{"compound": "N2H4 adsorbed on aminated monoclinic HfO2(001), with 3.8 bridging NH2 and 3.8 bridging OH per nm²", "system": "coverage 0.95 per nm², intact", "method": "r2SCAN+rVV10", "remark": "the surface is metastable, as it has a lower form", "surface preparation energy (distortion to the adsorption geometry) [eV]": 0.20, "adsorbate preparation energy [eV]": 0.01, "adsorbate-slab interaction energy, excluding deformation energies [eV]": -1.41, "adsorption energy contribution from nonlocal vdW correlation [eV]": -0.25, "ΔZPE of adsorption [eV]": 0.10, "ω_max of the adsorbate (harmonic) [1/cm]": 3526}
{"compound": "CoCp2 adsorbed on fluorinated monoclinic ZrO2(-111), with 18.0 F per nm²", "system": "coverage 0.75 per nm², intact", "method": "r2SCAN+rVV10", "remark": "the gap nearly closes, so it's sensitive to the cell and method; the surface is metastable, as it has a lower form; a bond of the surface opens", "surface preparation energy (distortion to the adsorption geometry) [eV]": 1.24, "adsorbate preparation energy [eV]": 0.27, "adsorbate-slab interaction energy, excluding deformation energies [eV]": -2.66, "adsorption energy contribution from nonlocal vdW correlation [eV]": -0.41}